First-principles data

GGA-PBEsol gives tetragonal Ni₅CuAl₄ in P4/mmm a polycrystalline shear modulus in the Voigt-Reuss-Hill approximation of 59.56 GPa, a Hill-averaged Young's modulus of 160.7 GPa, a stiffness matrix element C11 of 196.4 GPa, a stiffness matrix element C12 of 177.8 GPa, a stiffness matrix element C13 of 154.2 GPa and a stiffness matrix element C33 of 234.3 GPa.

r²SCAN predicts that tetragonal La₂CoGa₈ in P4/mmm (-1% strain applied along the [100] axis) has a mean atomic volume of 19.6 Å³ per atom.

TASK predicts that monoclinic FeTaNbO₆ in Cm (two-up, one-down spin sequence) (remark: doubtful: the run may have ended in a false, metastable or unconverged electronic or spin state) has a largest atomic spin magnetic moment of 3.802 μ_B.

r²SCAN predicts that monoclinic CoPd₂NiSi₄ in Pm (-3% biaxial strain parallel to (001), zero out-of-plane strain) has an average nearest-neighbor distance of 2.292 Å, a shortest Ni nearest-neighbour distance of 2.269 Å and a maximum first-shell Ni–neighbour separation r_max of 2.737 Å.

r2SCAN+D3(BJ) predicts that trigonal Hf₂SnS₅Te in P3m1 ((0001)-plane biaxial strain: +3%) (remark: doubtful: the average over energy may be far from the value at the Fermi level itself, and can even change the other way) has a density of states within about 0.2 eV of the Fermi energy of 0.068 states/eV per atom.

DFT-LDA predicts that orthorhombic Zr₂WRu₃Si₃ in Amm2 ((001)-plane biaxial strain: +3%) has a density of states within about 0.2 eV of the Fermi energy of 0.632 states/eV per atom.

HSE gives SrCu3Ge4O12 in Im-3 (-1% biaxial strain in the (001) plane) a magnetic moment of 0.15 μ_B/atom.

r²SCAN predicts that trigonal Ta₂MoSiC₄ in P3m1 (remark: doubtful: two programs disagree under PBEsol) has an imaginary part of the refractive index at 589 nm of 2.551.

HSE gives Ta3NbRu2 in P-1 (remark: doubtful: it includes the strain energy of another functional's geometry) a formation enthalpy of -0.40 eV per atom.

PBEsol+DMFT gives tetragonal ScNbMnFe in P4₂/mmc ((001)-plane biaxial strain: +4.5%) a largest local d moment surviving at long times in the paramagnet of 1.000 μ_B, a largest unscreened (instantaneous) d-shell local moment of 2.133 μ_B and a quasiparticle mass enhancement of 1.889.

r²SCAN gives triclinic BaAg₂SnSe₃Te in P1 ((001)-plane biaxial strain: -2%) a maximum first-shell Te–neighbour separation r_max of 3.064 Å and a relative change in the (001) interplanar spacing of 1.460 %.

EAM (force field) gives monoclinic Zr₄Mo₃ in C2/m a bulk modulus B0 of 156 GPa.

vdW-DF-cx predicts that TiMoMn4 in F-43m (remark: doubtful: the average over energy may be far from the value at the Fermi level itself, and can even change the other way) has a density of states within about 0.2 eV of the Fermi energy of 1.625 states/eV per atom.

GGA-PBEsol gives monoclinic Nb₄Rh₄As₃P in Pm a formation enthalpy of -0.74 eV per atom.

SCAN0 gives monoclinic Y₂Ag₂ZrSnS₈ in C2/m a calculated direct gap Eg,dir of 1.728 eV.

PET-OMat-S (machine-learned potential) predicts that Pd2Co3In3 in P-62m has a formation enthalpy of 0.04 eV per atom.